DFT results

MACE-MPA-0 (machine-learned potential) predicts that Ni₆FeMn (space group P4/mmm) has an E_f of -0.11 eV atom⁻¹. r2SCAN+D3(BJ)-ATM+SOC predicts that MoTaN₂ (space group P-3m1) (remark: doubtful: it includes the strain energy of another functional's geometry) has an E_f of -0.84 eV atom⁻¹. RPBE predicts that AlRuLa₂O₆ (space group P4/mmm) (remark: doubtful: it includes the strain energy of another functional's geometry) has an E_f of -2.42 eV atom⁻¹. PBE+U predicts that FeMn₅O₈ (space group Cm) has an E_f of -1.97 eV atom⁻¹. DFT-r2SCAN gives AlBN₂ (space group C2/m) (remark: doubtful: it includes the strain energy of another functional's geometry) an E_f of -0.94 eV atom⁻¹. DFT-r2SCAN predicts that Al4SeS3 (space group P-3m1) (P-3m1 order with 0% unlike pairs) (remark: doubtful: it includes the strain energy of another functional's geometry) has an E_f of -0.97 eV atom⁻¹. DFT-PBEsol predicts that Pb2CGe (space group R3m) has an E_f of 1.02 eV atom⁻¹. DFT-PBE gives WHfO₅ (space group Pmc2₁) an E_f of -2.65 eV atom⁻¹. PET-OMAD-S (machine-learned potential) gives GaTe (space group R3m) (remark: doubtful: it includes the strain energy of another functional's geometry) an E_f of -0.31 eV atom⁻¹. When GaTe (C2/m) is measured, the formation enthalpy is -78.8 kJ/mol (298 K, calorimetry). DFT-r2SCAN predicts that WPBr (space group P-6m2) (remark: doubtful: it includes the strain energy of another functional's geometry) has an E_f of 0.21 eV atom⁻¹. DFT-PBEsol predicts that Ti₃CN₂ (space group I4/mmm) has an E_f of -1.64 eV atom⁻¹. DFT-PBE predicts that Ga₃Ge₂ (space group P4/mbm) has an E_f of 0.15 eV atom⁻¹. DFT-PBE gives ordered Rb₀.₅Li₀.₅TaO₃ (space group R32) (remark: doubtful: it includes the strain energy of another functional's geometry) an E_f of -2.56 eV atom⁻¹. PET-MAD-S 1.6 (machine-learned potential) gives ordered W₀.₅Mo₀.₅PAs (space group Cm) an E_f of -0.29 eV atom⁻¹. optB88-vdW predicts that WNbSSe3 (space group P3m1) (remark: doubtful: it includes the strain energy of another functional's geometry) has an E_f of -0.78 eV atom⁻¹. vdW-DF2 predicts that ordered In₀.₂₅Ga₀.₇₅Se₀.₇₅S₀.₂₅ (space group P3m1) has an E_f of -0.61 eV atom⁻¹. LAK gives Pt₃Co₃Fe₂ (space group P-4m2) (remark: doubtful: it includes the strain energy of another functional's geometry) an E_f of -0.23 eV atom⁻¹. optB86b-vdW predicts that ordered Hf₀.₅Zr₀.₅Se₂ (space group C2/m) (remark: doubtful: it includes the strain energy of another functional's geometry) has an E_f of -1.36 eV atom⁻¹. optB88-vdW gives SnGa₃Pt₂ (space group R3m) an E_f of -0.46 eV atom⁻¹. DFT-PBE predicts that TiNb3Ru4 (space group Cmmm) has an E_f of -0.35 eV atom⁻¹. DFT-PBEsol gives Ti₄C₃N (space group R-3m) an E_f of -1.21 eV atom⁻¹. DFT-PBE predicts that Co₃Hf₃GeSi₂ (space group P-62m) has an E_f of -0.73 eV atom⁻¹. SevenNet-0 (machine-learned potential) predicts that Ti2V (space group P-6m2) has an E_f of 0.09 eV atom⁻¹. SevenNet-l3i5+D3(BJ) (machine-learned potential) gives Mg2GeSnO6 (space group Cc) an E_f of -2.06 eV atom⁻¹.